{"formula": "Re-for-Mo substitution in a suspended 2H Janus MoSSe monolayer", "xc": "rev-vdW-DF2", "remark": "such values missed their lab check", "(+/0) charge transition level above the VBM [eV]": 1.13, "(+/0) charge transition level below the CBM [eV]": 0.49, "vacuum-referenced (+1/0) charge transition level [eV]": -4.73, "(0/−) charge transition level above the VBM [eV]": 1.83, "(0/−) charge transition level below the CBM [eV]": -0.21, "vacuum-referenced (0/-1) charge transition level [eV]": -4.03}
{"formula": "4H-SiC", "sg": "P63mc", "case": "interstitial Ir, in its lowest form at each charge", "xc": "DFT (r2SCAN)", "remark": "not checked against measurements", "(0/−) charge transition level above the VBM [eV]": 1.61, "pressure dependence of the (0/-1) level above E_V, d(E_T − E_V)/dP [meV/GPa]": -6, "pressure coefficient of E_C − ε(0/-1) [meV/GPa]": 8}
{"formula": "CuAu-I ordered InGaAs2", "sg": "P-4m2", "case": "Si on In's site next to a vacancy of Ga, an ordered alloy, in its lowest form at each charge", "xc": "DD-r2SCAN", "remark": "not checked against measurements", "(0/−) charge transition level above the VBM [eV]": 0.12, "pressure dependence of the (0/-1) level above E_V, d(E_T − E_V)/dP [meV/GPa]": -10, "pressure coefficient of E_C − ε(0/-1) [meV/GPa]": 109}
{"formula": "tetragonal rutile SnO2", "case": "point defect W_i", "xc": "hybrid DFT (HSE06)", "remark": "a lower state may be missing; spin-orbit coupling matters here, and is left out; less sure for a partly filled d or f shell; an unsure finite-size correction; a charge may not be stable; the host's gap may be too narrow; the guest may have taken a host atom's site; this method missed its lab check", "(6+/5+) charge transition level above the VBM [eV]": 1.12, "(6+/5+) charge transition level below the CBM [eV]": 1.74}
{"formula": "freestanding single layer of puckered SnS missing two neighboring sulfur atoms from one plane", "xc": "hybrid DFT (HSE06)", "remark": "the same atoms are lower as another defect; a charge is only barely stable; such values missed their lab check", "(0/−) charge transition level above the VBM [eV]": 1.68, "(0/−) charge transition level below the CBM [eV]": 0.56, "vacuum-referenced (0/-1) charge transition level [eV]": -3.54}
{"formula": "MgO", "sg": "Fm-3m, #225", "case": "point defect Ge_Mg", "xc": "G₀W₀@r2SCAN + r2SCAN relaxation energies", "remark": "the host's gap may be too narrow; not converged with the cell's size; not checked against measurements", "(2+/0) charge transition level above the VBM [eV]": 4.82}
{"formula": "Pb2ZrTiO6", "sg": "R3m", "case": "Nb on Zr's site", "xc": "DD-RSH-CAM", "remark": "less sure for a partly filled d or f shell; the carriers may be the host's own; a charge may not be stable; this method missed its lab check", "(0/−) charge transition level above the VBM [eV]": 3.61, "(0/−) charge transition level below the CBM [eV]": 0.78}
{"formula": "alpha-Si3N4", "case": "point defect Sn_Si, 6c site, 4-fold coordinated by nitrogen, average site–N distance 1.74 Å", "xc": "DD-RSH-CAM", "(0/2−) charge transition level above the VBM [eV]": 5.31, "(0/2−) charge transition level below the CBM [eV]": 1.94}
{"formula": "rhombohedral YOF", "sg": "R-3m", "case": "W on Y's site", "xc": "DD-RSH-CAM", "remark": "spin-orbit coupling matters here, and is left out; less sure for a partly filled d or f shell; the host's gap may be too wide", "(3+/2+) charge transition level above the VBM [eV]": 3.84, "(3+/2+) charge transition level below the CBM [eV]": 4.68, "(2+/+) charge transition level above the VBM [eV]": 4.54, "(2+/+) charge transition level below the CBM [eV]": 3.98, "(+/−) charge transition level above the VBM [eV]": 6.22, "(+/−) charge transition level below the CBM [eV]": 2.30}
{"formula": "single C-for-S substitution in a freestanding 2H-MoS2 monolayer strained in plane to ε_xx = ε_yy = +2%", "xc": "rev-vdW-DF2", "remark": "such values missed their lab check", "(0/−) charge transition level above the VBM [eV]": 1.23, "(0/−) charge transition level below the CBM [eV]": 0.08, "vacuum-referenced (0/-1) charge transition level [eV]": -4.83}
{"formula": "InGaZnO4", "sg": "P2/m", "case": "Tc on Ga's site, with its cations ordered, net spin 2 μB at charge +2 and 3 μB at charge +1", "xc": "hybrid DFT (HSE06)", "(2+/+) charge transition level above the VBM [eV]": 2.08, "(2+/+) charge transition level below the CBM [eV]": 0.94}
{"formula": "zinc-blende Si0.5Ge0.5", "case": "point defect Fe_i, atomically ordered alloy, global-minimum geometry for each charge state q", "xc": "DFT (r2SCAN)", "remark": "not checked against measurements", "(+/0) charge transition level above the VBM [eV]": 0.13, "pressure dependence of the (+1/0) level above E_V, d(E_T − E_V)/dP [meV/GPa]": -24, "pressure coefficient of E_C − ε(+1/0) [meV/GPa]": 6}
{"formula": "nitrogen-on-oxygen substitutional defect in amorphous indium-gallium-zinc oxide (In:Ga:Zn molar ratio of 1:4:1)", "case": "O site originally coordinated by three Ga atoms at 1.83, 1.87 and 1.97 Å", "xc": "DFT (r2SCAN)", "remark": "a learned potential made the glass; not checked against measurements, and a related check on crystals missed; one site in one model", "(+/−) charge transition level above the VBM [eV]": 0.72}
{"formula": "ferroelectric LiTaO3", "sg": "R3c, #161", "case": "point defect Al_i", "xc": "DD-RSH-CAM", "remark": "a lower state may be missing; the guest may have taken a host atom's site; this method missed its lab check", "(3+/2+) charge transition level above the VBM [eV]": 5.82, "(3+/2+) charge transition level below the CBM [eV]": 0.80}
{"formula": "wurtzite BeO", "case": "point defect Mo_i", "xc": "DD-RSH-CAM", "remark": "a lower state may be missing; less sure for a partly filled d or f shell; the carriers may be the host's own; a charge may not be stable; the host's gap may be too wide; the guest may have taken a host atom's site; this method missed its lab check", "(5+/4+) charge transition level above the VBM [eV]": 1.69, "(5+/4+) charge transition level below the CBM [eV]": 9.98}
{"formula": "Pd atom adsorbed on the surface of a freestanding 1T-PtSe2 monolayer", "xc": "r2SCAN+rVV10 + SOC", "remark": "such values missed their lab check", "(+/0) charge transition level above the VBM [eV]": -0.10, "(+/0) charge transition level below the CBM [eV]": 1.50, "vacuum-referenced (+1/0) charge transition level [eV]": -5.86, "(0/−) charge transition level above the VBM [eV]": 1.55, "(0/−) charge transition level below the CBM [eV]": -0.16, "vacuum-referenced (0/-1) charge transition level [eV]": -4.20}
{"formula": "interstitial Cd in organosilicate glass (SiCOH) with a CH3/Si ratio of 2/3", "case": "averaged over cells with only the lowest-energy site of each counted", "xc": "HSE06 on r2SCAN geometries", "remark": "not checked against measurements; the glass is a bond-switching model", "(2+/+) charge transition level above the VBM [eV]": 2.33, "(+/0) charge transition level above the VBM [eV]": 2.64}
{"formula": "an adatom of S on free-standing monolayer 1T-ZrS2", "xc": "r2SCAN+rVV10 + SOC", "remark": "one charge is never the lowest in HSE06 (negative U); such values missed their lab check", "(2+/+) charge transition level above the VBM [eV]": 0.05, "(2+/+) charge transition level below the CBM [eV]": 1.45, "vacuum-referenced (+2/+1) charge transition level [eV]": -6.71, "(+/0) charge transition level above the VBM [eV]": -0.13, "(+/0) charge transition level below the CBM [eV]": 1.63, "vacuum-referenced (+1/0) charge transition level [eV]": -6.89}
{"formula": "corundum (Al2O3)", "case": "point defect Rh_Al", "xc": "hybrid DFT (HSE06)", "remark": "less sure for a partly filled d or f shell; the host's gap may be too narrow", "(+/0) charge transition level above the VBM [eV]": 1.59, "(+/0) charge transition level below the CBM [eV]": 6.52, "(0/−) charge transition level above the VBM [eV]": 5.34, "(0/−) charge transition level below the CBM [eV]": 2.77, "(−/2−) charge transition level above the VBM [eV]": 6.15, "(−/2−) charge transition level below the CBM [eV]": 1.96}
{"formula": "c-In2O3", "case": "point defect Cu_In, In site with 6 O ligands, mean bond length 2.18 Å, net spin moment 3 μB when the charge is +1 and 2 μB when it is 0", "xc": "HISS", "remark": "the spin is unsure; the host itself traps this carrier about as well; this method missed its lab check", "(+/0) charge transition level above the VBM [eV]": 0.80, "(+/0) charge transition level below the CBM [eV]": 2.75}
{"formula": "iron atom replacing selenium in a free-standing 2H-WSe2 monolayer", "xc": "hybrid DFT (HSE06)", "remark": "such values missed their lab check", "(+/0) charge transition level above the VBM [eV]": 0.68, "(+/0) charge transition level below the CBM [eV]": 1.40, "vacuum-referenced (+1/0) charge transition level [eV]": -4.80, "(0/−) charge transition level above the VBM [eV]": 1.66, "(0/−) charge transition level below the CBM [eV]": 0.41, "vacuum-referenced (0/-1) charge transition level [eV]": -3.81}
{"formula": "ordered Sc0.125Al0.875N", "sg": "Cm, #8", "case": "point defect P_Sc, chemically ordered alloy", "xc": "r2SCAN with HSE06 band edges", "remark": "the host's gap may be too narrow", "(2+/0) charge transition level above the VBM [eV]": 4.30, "(2+/0) charge transition level below the CBM [eV]": 1.04}
{"formula": "monoclinic HfO2", "case": "point defect Ti_i, μ_tot(q = +1) = 1 μB, μ_tot(q = 0) = 0 μB", "xc": "DFT (r2SCAN)", "remark": "the spin is unsure; this method missed its lab check", "(+/0) charge transition level above the VBM [eV]": 4.04, "(+/0) charge transition level below the CBM [eV]": 0.55}
{"formula": "silver atom replacing selenium in a free-standing 2H-MoSe2 monolayer", "xc": "hybrid DFT (HSE06)", "remark": "such values missed their lab check", "(+/0) charge transition level above the VBM [eV]": 0.62, "(+/0) charge transition level below the CBM [eV]": 1.36, "vacuum-referenced (+1/0) charge transition level [eV]": -5.10, "(0/−) charge transition level above the VBM [eV]": 1.44, "(0/−) charge transition level below the CBM [eV]": 0.54, "vacuum-referenced (0/-1) charge transition level [eV]": -4.28}
{"formula": "chromium ad-atom on a single freestanding sheet of 2H-phase WS2", "xc": "hybrid DFT (HSE06)", "remark": "such values missed their lab check", "(+/0) charge transition level above the VBM [eV]": 1.57, "(+/0) charge transition level below the CBM [eV]": 0.79, "vacuum-referenced (+1/0) charge transition level [eV]": -4.54}
{"formula": "diamond-cubic Ge", "sg": "Fd-3m", "case": "N on Ge's site next to a vacancy of Ge, net spin 0 μB at charge -1 and 1 μB at charge -2", "xc": "hybrid DFT (HSE06)", "remark": "the spin is unsure; depends on the cell's size", "(−/2−) charge transition level above the VBM [eV]": 0.44, "(−/2−) charge transition level below the CBM [eV]": 0.36}
{"formula": "S vacancy in freestanding monolayer GaS", "xc": "rev-vdW-DF2", "remark": "such values missed their lab check", "(2+/+) charge transition level above the VBM [eV]": -0.54, "(2+/+) charge transition level below the CBM [eV]": 2.97, "vacuum-referenced (+2/+1) charge transition level [eV]": -6.99, "(+/0) charge transition level above the VBM [eV]": 0.03, "(+/0) charge transition level below the CBM [eV]": 2.40, "vacuum-referenced (+1/0) charge transition level [eV]": -6.42}
{"formula": "single Pt atom adsorbed on a free-standing β-arsenene monolayer", "xc": "hybrid DFT (HSE06)", "remark": "depends on the cell's size; such values missed their lab check", "(−/2−) charge transition level above the VBM [eV]": 2.60, "(−/2−) charge transition level below the CBM [eV]": -0.33, "vacuum-referenced (-1/-2) charge transition level [eV]": -3.26}
{"formula": "m-ZrO2", "case": "F_O–Si_Zr center, lowest-energy configuration for each charge state", "xc": "DD-r2SCAN", "remark": "its two charges lie on unlike sites or axes; not checked against measurements", "(+/−) charge transition level above the VBM [eV]": 5.23, "pressure dependence of the (+1/-1) level above E_V, d(E_T − E_V)/dP [meV/GPa]": 40, "pressure coefficient of E_C − ε(+1/-1) [meV/GPa]": -38}
{"formula": "Si2ON2", "sg": "Cmc21", "case": "B on N's site", "xc": "r2SCAN with HSE06 band edges", "remark": "the host's gap may be too narrow", "(0/−) charge transition level above the VBM [eV]": 3.16, "(0/−) charge transition level below the CBM [eV]": 3.46, "(−/2−) charge transition level above the VBM [eV]": 5.20, "(−/2−) charge transition level below the CBM [eV]": 1.42}
{"formula": "substitutional Ga on the Sn site in freestanding 1T-SnS2 monolayer", "xc": "rev-vdW-DF2", "remark": "one charge is never the lowest in HSE06 (negative U); its spin or shape changed in this method; such values missed their lab check", "(+/0) charge transition level above the VBM [eV]": 0.80, "(+/0) charge transition level below the CBM [eV]": 0.69, "vacuum-referenced (+1/0) charge transition level [eV]": -6.15, "(0/−) charge transition level above the VBM [eV]": 0.45, "(0/−) charge transition level below the CBM [eV]": 1.04, "vacuum-referenced (0/-1) charge transition level [eV]": -6.50}
{"formula": "diamond cubic Si", "sg": "Fd-3m", "case": "Rh on Si's site", "xc": "hybrid DFT (HSE06)", "remark": "not converged with the cell's size; less sure for a partly filled d or f shell", "(0/−) charge transition level above the VBM [eV]": 0.97, "(0/−) charge transition level below the CBM [eV]": 0.17, "observed": "Si (Fd-3m): defect level below the conduction band = 0.32 eV (single crystal, for Rh, acceptor, substitutional, quenched sample), defect level below the conduction band = 0.31 eV (for Rh, acceptor, substitutional)"}